Computed values

MgCp2 adsorbed on dried amorphous SiO2, with strained, exposed Si and 1.4 free OH per nm², adsorbed without dissociation, 0.69/nm²
functional: ωB97M-V//r²SCAN+rVV10
remark: the same calculation in r2SCAN+rVV10 missed its lab check; partly dissociated, with a bond stretched by over 18%; one small patch, and a learned potential made the glass; the surface is metastable, as it has a lower form; at best metastable, as a reacted form is lower in r2SCAN+rVV10
adsorption energy, defined as E(adsorbate/surface) − E(surface) − E(free adsorbate): -1.13 eV